DFT results

AsEuLi [Pnma] / PBE+U / lattice parameter along the a axis: 7.563 Å / b: 4.492 Å / c lattice constant: 8.086 Å
AsIZn₂ [P6̄m2], under 0.5 GPa pressure / DFT-PBEsol / lattice parameter along the a axis: 3.871 Å / c lattice constant: 6.639 Å / calculated density: 6.411 g/cm3 / mean nearest-neighbour (NN) spacing: 2.686 Å
AlInMgO₄ [R3m], uniaxial [0001] strain of +1% / DFT-PBEsol / lattice parameter along the a axis: 3.275 Å / c lattice constant: 25.42 Å / calculated density: 4.853 g/cm3 / mean nearest-neighbour (NN) spacing: 1.950 Å / distance from oxygen to the closest atom in its first coordination shell: 1.871 Å / longest O–neighbour distance in the first coordination sphere: 2.183 Å
HfZrNb2Si4 [Pmmm] / DFT-PBEsol / lattice parameter along the a axis: 3.693 Å / b: 4.656 Å / c lattice constant: 7.589 Å / calculated density: 7.227 g/cm3 / mean nearest-neighbour (NN) spacing: 2.625 Å / distance from silicon to the closest atom in its first coordination shell: 2.602 Å
Co6PdGaN2 [P4/mmm] / DFT-PBEsol / lattice parameter along the a axis: 3.711 Å / c lattice constant: 7.441 Å / calculated density: 9.038 g/cm3 / mean nearest-neighbour (NN) spacing: 2.001 Å / distance from gallium to the closest atom in its first coordination shell: 2.563 Å / longest Ga–neighbour distance in the first coordination sphere: 2.624 Å
Cu₃Pd₃Sn₂ [Pmm2] / DFT-PBEsol / lattice parameter along the a axis: 4.480 Å / b: 5.683 Å / c lattice constant: 4.664 Å / calculated density: 10.45 g/cm3 / mean nearest-neighbour (NN) spacing: 2.678 Å
HfZrO4 [Pmmn], -1% uniaxial strain along [100] / DFT-PBE / lattice parameter along the a axis: 3.569 Å / b: 3.628 Å / c lattice constant: 10.52 Å / calculated density: 8.136 g/cm3 / mean nearest-neighbour (NN) spacing: 2.067 Å / distance from hafnium to the closest atom in its first coordination shell: 2.057 Å
ordered Ge₀.₅Si₀.₅O₂ [P2₁], (001) biaxial strain, ε = +0.8% / DFT-PBEsol / lattice parameter along the a axis: 5.039 Å / b: 5.077 Å / c lattice constant: 7.033 Å / calculated density: 3.040 g/cm3 / mean nearest-neighbour (NN) spacing: 1.665 Å / distance from germanium to the closest atom in its first coordination shell: 1.741 Å
FeLaNi₄ [P6̄m2] / DFT-PBEsol / lattice parameter along the a axis: 4.958 Å / c lattice constant: 3.917 Å / calculated density: 8.553 g/cm3 / mean nearest-neighbour (NN) spacing: 2.498 Å
BaHf₂O₆Sr [P4/mmm], (001) biaxial strain, ε = -1.5% / DFT-PBEsol / lattice parameter along the a axis: 4.063 Å / c lattice constant: 8.308 Å / calculated density: 8.207 g/cm3 / mean nearest-neighbour (NN) spacing: 2.208 Å / distance from oxygen to the closest atom in its first coordination shell: 2.032 Å / longest O–neighbour distance in the first coordination sphere: 2.106 Å
CuMgO₂ [P6̄m2], (0001) biaxial strain, ε = +1% / DFT-r2SCAN / lattice parameter along the a axis: 3.540 Å / c lattice constant: 4.042 Å / calculated density: 4.536 g/cm3 / lattice strain Δd/d0 of the (0001) planes: -0.671 %
ordered In₀.₅Ga₀.₅N [Pmc2₁] / DFT-PBE / lattice parameter along the a axis: 3.382 Å / b: 5.914 Å / c lattice constant: 5.515 Å / calculated density: 6.399 g/cm3 / mean nearest-neighbour (NN) spacing: 2.023 Å
B₂GaP₃ [Cmc2₁], (100) biaxial strain, ε = -1.2% / DFT-PBE / lattice parameter along the a axis: 3.397 Å / b: 17.85 Å / c lattice constant: 5.588 Å / calculated density: 3.612 g/cm3 / mean nearest-neighbour (NN) spacing: 2.019 Å / distance from boron to the closest atom in its first coordination shell: 1.959 Å
PtNi3Ge4 [P4/mmm] / DFT-PBEsol / lattice parameter along the a axis: 2.989 Å / c lattice constant: 11.96 Å / calculated density: 10.28 g/cm3 / mean nearest-neighbour (NN) spacing: 2.565 Å
CNNbZr [P4mm], (001) biaxial strain, ε = +1.5% / DFT-PBE / lattice parameter along the a axis: 3.268 Å / c lattice constant: 18.09 Å / calculated density: 7.225 g/cm3 / mean nearest-neighbour (NN) spacing: 2.241 Å / distance from nitrogen to the closest atom in its first coordination shell: 2.224 Å / longest N–neighbour distance in the first coordination sphere: 2.319 Å
CdSnMgO3 [P4mm], at 2 GPa / PBE+D3(BJ) / lattice parameter along the a axis: 3.942 Å / c lattice constant: 10.55 Å / calculated density: 6.147 g/cm3 / mean nearest-neighbour (NN) spacing: 2.117 Å / distance from oxygen to the closest atom in its first coordination shell: 1.974 Å / longest O–neighbour distance in the first coordination sphere: 2.290 Å